formula; symmetry; method; remark; result
Mn3(BO3)2; Pnnm; r²SCAN+U; -; "closest approach in energy of the top valence band to the next lower band around the VBM 0.01 eV; smallest principal effective mass of holes 4.15 m0; hole effective mass in the heaviest direction 24 m0; splitting between the top two valence bands at the VBM 0.16 eV; splitting between the spin-up and spin-down conduction band minima 0.00 eV; energy separation between the VBM and the opposite-spin valence band edge 0.00 eV"
Sr3Tl5; Cmcm; DFT (r2SCAN); -; theoretical band gap 0.00 eV
Br3F; Cm; r²SCAN+rVV10 with independent particles and HSE06's gap, where absorption reaches 1 per μm; by direct transitions alone, 0.12 eV above the indirect gap; photon energy at which the absorption coefficient reaches 1 μm⁻¹ 3.08 eV
Cs3GaTe3; P63/m; DFT (r2SCAN); -; theoretical band gap 2.32 eV